Crystal	Symmetry	Functional	Remark	Heat of formation [eV atom⁻¹]
cubic In4Ni4BiSb3	P-43m	LDA	doubtful: it includes the strain energy of another functional's geometry	-0.15
A15 Nb3Rh	-	SevenNet-0 (machine-learned potential)	-	-0.28
hexagonal ZrTa2AlC2	P63mc	r2SCAN-L	doubtful: it includes the strain energy of another functional's geometry	-0.70
rhombohedral ordered Mg0.4Zn0.6O	R3m	LDA	-	-2.07